NiPdF6 (R-3): theory against experiment

Curie-Weiss temperature
- calculated, r2SCAN+U fit to orders: 14 K
- calculated, r2SCAN+U: 14 K
- measured: 4 K (LiSbF6 type)

Lattice constant c
- calculated, hybrid DFT (HSE06): 13.49 Å
- calculated, DFT (r2SCAN): 13.5 Å
- measured: 13.7 Å (LiSbF6 type)

Curie temperature
- calculated, r2SCAN+U: 12 K
- calculated, HSE06 fit to orders, Monte Carlo, by the fit to orders in HSE06: 8 K
- calculated, r2SCAN+U fit to orders, Monte Carlo: 12 K
- measured: 6 K